First-principles data

LAK on r2SCAN geometries gives an O atom (bonded to 3 In; 3.06 Å from the defect) at an O vacancy (charge 0; the missing O was bonded to 1 In, 1 Ga and 2 Zn; nearest metals Ga at 1.6 Å, In at 1.7 Å, Zn at 2.4 Å, Zn at 2.5 Å and Zn at 3.5 Å) in amorphous phase of In-Ga-Zn-O with 4:1:1 cation stoichiometry (remark: such values missed their lab check; a learned potential made the glass) a quadrupole coupling C_Q of ¹⁷O of 5.07 MHz.

LC-ωPBE-D3(BJ)/SMD//B3LYP-D4 with no outer waters predicts that the formation of [Cu(CH2N5)2]⁻ from [Cu(CH2N5)(H2O)] and CH2N5⁻ in aqueous solution with release of H2O (ligand, in any protonation state: 5-aminotetrazolate) (remark: the same calculation in ωB97M-V/SMD missed its lab check; the method's mean absolute error on like measurements is 8.8 log units) has a log10 of the binding constant at 25 °C of 9.1.

HSE06 on r2SCAN+rVV10 geometries gives a slab model of the orthorhombic Pca21 ZrO2 (011) surface (free-standing, 8 cation layers) (polar axis [001], adsorbed species: NH2⁻ (positive face) and H⁺ (negative face), 1 each per 38 Å²) (remark: not checked against measurements; sensitive to the arrangement of H; the k-mesh can miss a band edge) an ionisation energy (polarization's positive face) of 6.49 eV, an ionisation energy (polarization's negative face) of 5.48 eV, an electron affinity (polarization's positive face) of 2.58 eV, an electron affinity (polarization's negative face) of 1.57 eV and a computed band gap (counting any surface states) of 3.91 eV.

B2GP-PLYP-D3(BJ)//ωB97X-D3(BJ) gives the gas-phase ion-pair formation e⁻ + RhOBr → RhO⁺ + Br⁻ + e⁻ (remark: not checked against measurements) a thermochemical threshold energy at 0 K of 8.28 eV.

r2SCAN predicts that an H atom (neighbours Ga at 1.53 Å (which has 3 O), In at 2.28 Å (4 O); nearest O at 2.52 and 2.67 Å) at an O vacancy holding one H (charge -1; as H on metal; the missing O was bonded to 1 In, 1 Ga and 1 Zn; nearest metals In at 1.9 Å, Ga at 2.1 Å, Zn at 2.1 Å, Ga at 2.8 Å and Ga at 3.2 Å) in glassy InGaZnO4 (remark: such values missed their lab check, which had only other elements; a learned potential made the glass; it may ionize in a larger cell; metals trap two of the electrons, and in HSE06 such forms are almost never as stable as charge +1) has a quadrupole coupling C_Q of ²H of 0.087 MHz and a field-gradient asymmetry η of 0.01.

r2SCAN predicts that Mg on Si's site in diamond cubic Si [Fd-3m] (in its lowest form at each charge) (remark: the spin is unsure) has a transition level above valence band (+1/0) of 0.05 eV, a pressure coefficient of the transition level's height above the valence band (+1/0) of -5 meV/GPa and a pressure coefficient of the transition level's depth below the conduction band (+1/0) of -13 meV/GPa. Measurements on Si (Fd-3m) find a defect level below the conduction band of 0.11 eV (for Mg, donor).

PBEsol predicts that wurtzite AlN with Mg on 2.08% of the cation sites and O on 2.08% of the anion sites (stress-free, one quasi-random Al47MgN47O cell) (remark: the same calculation in r2SCAN+rVV10 missed its lab check) has an electromechanical coupling kt² of 7.9 %.

B2GP-PLYP-D3(BJ)//ωB97X-D3(BJ) predicts that the gas-phase dissociative ionization e⁻ + Ag(Me-amd) → Ag⁺ + Me-amd + 2 e⁻ (Me-amd: N,N'-dimethylacetamidinato) (remark: not checked against measurements) has a thermochemical threshold energy at 0 K of 9.58 eV.

harmonic transition-state theory on RPBE//rev-vdW-DF2 predicts that the reaction O2* → 2 O* on Al-terminated RuAl(100) precovered with 16.7 O per nm² (in-plane cell area 1.07 nm²) (remark: the layer has a lower arrangement that the search missed; the barrier may be too high, as the path starts above the reactants' lowest state; the surface itself rearranges; counts from the reactant's rearranged layer; the top may be too high, as its layer is in a higher form than the reactant's; any barrier to entering the layer is left out; no saddle was found on the path) has a log10 of the reaction probability per collision from the gas (300 °C, if the layer doesn't block it) of 0.0.

HSE06 gives N on O's site next to interstitial F in α-quartz SiO2 [P3221] (charge -1, spin 1/2, about C1 symmetry, nucleus: Si with 3 O at 1.62 to 1.63 Å and 1 N at 1.69 Å, 1.69 Å from the atom with the most spin) a net spin on the atom (in its Voronoi cell) of 0.025 electrons, a net s spin on the atom (in its PAW sphere) of -0.003 electrons and a net d spin on the atom (in its PAW sphere) of 0.012 electrons.

r2SCAN predicts that an N dangling bond (backed by two Si) with added H near the interface of SiO2 on Si3N4 (in the amorphous Si3N4, 5.1 Å away from interface 1) (remark: one site in one model; this method missed its lab check) has a N-H bond length (charge state 0) of 1.014 Å, a harmonic N-H stretch wavenumber (charge state 0) of 3510 cm-1, an anharmonic N-H stretch wavenumber (charge state 0) of 3364 cm-1, a harmonic N-D stretch wavenumber (charge state 0) of 2565 cm-1 and an anharmonic N-D stretch wavenumber (charge state 0) of 2486 cm-1.

ωB97M-V//ωB97X-D3(BJ) gives the gas-phase dissociation Al(tBu)Cl2⁻ → AlCl2⁻ + tBu (remark: not checked against measurements) a dissociation energy at 0 K of 1.52 eV.

r2SCAN+rVV10 predicts that ZrO2 with the monoclinic P21/c structure and 6.25% cationic substitution by Si (epitaxially strained to the (001) plane of the polar phase at +3% biaxial strain, in its own lowest-energy orientation, single Zr30Si2O64 SQS) has an effective coordination number of Si of 4.0, a mean bond length of Si of 1.669 Å, an effective coordination number of Zr of 6.4, a mean bond length of Zr of 2.140 Å, an effective coordination number of O of 3.0 and a mean bond length of O of 2.085 Å.

HSE06 predicts that interstitial O atom in the vicinity of the a-HfO2/a-InGaZn4O7 interface (charge-dependent bonding (+2: 2 Hf + 1 O, -2: 3 Hf), 4.3 Å within a-HfO2 from interface 1) (remark: one site in one model; not converged with the cell's size; this method missed its lab check; includes rebonding) has a vertical level above valence band of amorphous InGaZn4O7 (charge +1 to 0) of 2.81 eV, a relaxation energy after the vertical transition (charge +1 to 0) of 1.63 eV and a mass-weighted displacement ΔQ between the charge states (+1/0) of 7.0 amu^½ Å.

RPBE//r2SCAN+rVV10 predicts that the reaction Cl* + H* → HCl(g) (recombinative desorption) at an atom of a step's edge and the lower terrace's nearest (Si-Cl and C-H) on otherwise H-covered 4H-SiC(000-1) with bilayer steps (2.62 nm² cell) (remark: r2SCAN+rVV10 missed its lab check on barriers; the saddle may be that of another motion) has an activation barrier of 3.79 eV, a reverse barrier (from the adsorbed products) of 0.00 eV and an overall barrier (largest rise from any state to a later one, desorption included) of 3.90 eV.

PBE0-D3(BJ)//ωB97X-D3(BJ) predicts that cleavage of the CFClBr–Cl bond in gas-phase CFCl2Br (remark: not checked against measurements) has a bond dissociation energy at 0 K of 3.09 eV.